First-principles data

trigonal CaLaOsO6 [P312] | DFT (r2SCAN) | μ_0M 0.089 T | Fermi-level spin polarization 100 %